Calculated properties

| formula | case | method | remark | apparent activation energy relative to the gas-phase reactant [eV] |
|---|---|---|---|---|
| N2H4* dissociation to 2 NH2* on the Mo(321) surface covered with 3.6 N(CH3)2 per nm² | 1.11 nm² cell | RPBE//rev-vdW-DF2 | any barrier to entering the layer is left out | 0.46 |
| elementary step CH3CH(CH3)OH* → CH3CH(CH2)OH* + H* on EtCp-covered Ir(111) (1.9 EtCp nm⁻²) | 1.61 nm² cell | RPBE//rev-vdW-DF2 | any barrier to entering the layer is left out | 1.47 |